crystal & space group & case & measured & method & result \\
\hline
In2O3: In2O3 with 1 F and 2 H added, structure dec827 & - & - & - & PBEsol & E$_{rel}$ (start = 0) 0.00 eV \\
La2S3 & Pnma & - & density = 4.93 g/cm³ (type A); La2S3 (phase not stated): cohesive energy = 6.04 eV per atom (heats of formation) & r2SCAN & density 4.91 g/cm3; formation energy with respect to competing phases -63 meV/atom; cohesive energy 5.86 eV per atom \\
PtSnSb & P2$_{1}$3 & - & - & PBEsol & computed bandgap 0.00 eV \\
Si host + 2 C + 2 O (config. 282238) & - & - & - & PBEsol & E$_{rel}$ (start = 0) -0.74 eV \\
KMgH2F & P4/mmm & - & - & r2SCAN+rVV10 & E$_{f}$ -1.44 eV per atom \\
Cd-doped InSe (10^17.45 cm⁻³) grown at 650 °C with an anion share of 1 & - & - & - & r2SCAN & log10 p (cm^-3) 17.33; acceptor level above the valence band maximum 0.0587 eV; log₁₀(solubility/cm⁻³) 17.59; supersaturation in energy terms -0.0287 eV \\
RbLuZnTe$_{3}$ & Cmcm & - & - & r2SCAN+rVV10 & E$_{f}$ -1.23 eV per atom \\
BaPbSnF$_{6}$ & P4/nmm & - & - & r2SCAN+rVV10 & net magnetization 0.00 μ_B/atom \\
BaMo$_{2}$As$_{2}$ & I4/mmm & - & - & r2SCAN & computed bandgap 0.00 eV \\
K$_{8}$(O$_{2}$)(PO$_{4}$)$_{2}$ & C2/m & - & - & HSE06 & computed minimum vertical gap between the valence and conduction bands 4.31 eV \\
PbGe(BO$_{3}$)$_{2}$ & R$\bar{3}$ & - & - & r2SCAN & hydrogenic donor ionization energy E$_{D}$ 55.35 meV; hydrogenic donor radius 8.6 Å; static relative permittivity ε$_{r}$ screening a point charge 15.6 \\
LaZrRh$_{2}$ & Pm$\bar{3}$m & - & - & r2SCAN+rVV10 & E$_{f}$ -0.68 eV per atom \\
CsZr$_{2}$Sn$_{2}$Te$_{2}$ & I4/mmm & - & - & r2SCAN & E$_{f}$ -0.79 eV per atom \\
CuAu-ordered CuGaS2 & P-4m2 & no spin & - & r2SCAN & E$_{f}$ -0.70 eV per atom \\
RbCuSe & P63/mmc & - & - & r2SCAN & net magnetization 0.00 μ_B/atom \\
ZnCrO$_{4}$ & Cmcm & - & - & r2SCAN & E$_{f}$ -1.77 eV per atom \\
ZrSiSe & P4/nmm & - & density = 5.98 g/cm³ (tetragonal, X-ray density) & r2SCAN+rVV10 & density 5.92 g/cm3; cohesive energy 5.74 eV per atom; N(E$_{F}$) 0.09 per eV per atom \\
Ac2(AsO3)(AsO4) & Pm & - & - & GW (G0W0 from r2SCAN) & computed bandgap 5.56 eV \\
SiC: 4H-SiC with 3 C added, in charge state +1, structure 6cff9d & - & - & - & PBEsol & E$_{rel}$ (start = 0) -3.86 eV \\
ZrCoGa & P$\bar{6}$2m & - & - & r2SCAN & cell volume per atom 15.5 Å^3/atom \\
NaLuO2 & C2 & - & - & r2SCAN & net magnetization 0.00 μ_B/atom \\
PdAu & Pmma & - & - & r2SCAN & net magnetization 0.00 μ_B/atom \\
CsMgBr3 & P63/mmc & - & - & HSE06 & computed minimum vertical gap between the valence and conduction bands 5.46 eV \\
TiN: the TiN(001) surface with 1 Cl and 2 H added, and 1 N removed, structure 9ab77b & - & - & - & PBEsol & E$_{rel}$ (start = 0) -2.21 eV \\